DFT results

Compound	Case	Method	Remark	BE(C 1s) relative to E_vac of the surface prior to adsorption (single-line experimental calibration) [eV]
α-cristobalite SiO₂(101) surface with 4.9 single silanol groups per nm²	C atom (in C7H12NOZr; bonded to H, 2 C and Zr; one of 5 alike) of the adsorbed product of the step O-Zr(C5H5)(NMe2)2* + H2O → O-Zr(C5H5)(NMe2)(OH)* + HNMe2 (earlier: ZrCp(NMe2)3 binds at O-H and loses NMe2 as HNMe2), surface coverage 0.61 nm⁻²	r²SCAN ΔSCF on r²SCAN+rVV10 geometries	its lab check passed, but had no case like this; the product may have lower forms	290.21